Compound & Space group & Case & Method & Remark & Change in formation energy at a hydrostatic volume change of -1.5% (charge -1, Fermi level at the valence band top) [meV] & Change in formation energy at a hydrostatic volume change of +1.5% (charge -1, Fermi level at the valence band top) [meV] & Change in formation energy at -2% biaxial strain in the (001) plane (charge -1, Fermi level at the valence band top) [meV] & Change in formation energy at +2% biaxial strain in the (001) plane (charge -1, Fermi level at the valence band top) [meV] & Change in formation energy at -1% strain under uniaxial stress along [100] (charge -1, Fermi level at the valence band top) [meV] & Change in formation energy at +1% strain under uniaxial stress along [100] (charge -1, Fermi level at the valence band top) [meV] \\
\hline
InGaZnO₄ & P2/m & fluorine–lithium complex (Fᵢ–Li_Zn), ordered cations, ground-state configuration in each charge state & DFT-HSE06 & the supercell may bias an open shell's anisotropy; not checked against measurements & 106 & -118 & 433 & -442 & 66 & -64 \\